* rhombohedral C3Hf2NZr2 (R-3m): optB88-vdW ΔH_f -1.39 eV atom⁻¹
* monoclinic ordered Cd0.75Zn0.25Se (Pc): r²SCAN ΔH_f -0.77 eV atom⁻¹
* tetragonal ordered W0.5Mo0.5O2 (P-421m): r²SCAN ΔH_f -2.09 eV atom⁻¹
* CrS2 (Fd-3m): PBEsol ΔH_f -0.56 eV atom⁻¹
* orthorhombic Fe5Ni3 (Cmmm): SevenNet-0 (machine-learned potential) ΔH_f -0.03 eV atom⁻¹
* cubic MoRuSi (F-43m): r²SCAN+rVV10 ΔH_f -0.27 eV atom⁻¹
* orthorhombic BaBiSr (Imm2): PET-MAD-S 1.6 (machine-learned potential) ΔH_f -0.97 eV atom⁻¹
* Pb2LaVO6 (Pmm2): PBEsol ΔH_f -2.14 eV atom⁻¹
* MoO6Te, 2D sheet: PBE ΔH_f -1.19 eV atom⁻¹
* orthorhombic BaCaO6Ti2 (Pmm2): PBE (remark: doubtful: it includes the strain energy of another functional's geometry) ΔH_f -3.08 eV atom⁻¹
* SSn, 2D sheet: PBEsol ΔH_f -0.41 eV atom⁻¹
* hexagonal C2SiZr (P63mc): SevenNet-0 (machine-learned potential) ΔH_f -0.11 eV atom⁻¹
* BiGaH6 (Fm-3m): PBEsol ΔH_f 0.34 eV atom⁻¹
* monoclinic CdCr4O7 (C2/c): PBE+U ΔH_f -1.87 eV atom⁻¹
* trigonal CGePb2 (P3m1): PW91 (remark: doubtful: it includes the strain energy of another functional's geometry) ΔH_f 0.98 eV atom⁻¹
* orthorhombic AlAs2In2Sb (Imm2): revPBE ΔH_f -0.26 eV atom⁻¹
* rhombohedral BiScSe2Te (R3m): PBE+D3(BJ) ΔH_f -0.90 eV atom⁻¹
* orthorhombic AlAsIn3Sb3 (Pmmm): PET-MAD-S 1.6 (machine-learned potential) ΔH_f -0.04 eV atom⁻¹
* tetragonal Ba2Co2F2OS2 (I4/mmm): PBEsol ΔH_f -1.94 eV atom⁻¹
* monoclinic Se2Te6VW3 (Pm): SCAN (remark: doubtful: it includes the strain energy of another functional's geometry) ΔH_f -0.22 eV atom⁻¹
* trigonal HfSSe3Ti (P3m1): PBE+D3(BJ) ΔH_f -1.31 eV atom⁻¹
* hexagonal BaPtSb (P-6m2): PET-MAD-S 1.6 (machine-learned potential) ΔH_f -1.10 eV atom⁻¹
* orthorhombic Ge2IrNi (Pmc21): PBE (remark: doubtful: it includes the strain energy of another functional's geometry) ΔH_f -0.29 eV atom⁻¹
* ZrNbO4 (Pmmn): PBE (remark: doubtful: it includes the strain energy of another functional's geometry) ΔH_f -2.84 eV atom⁻¹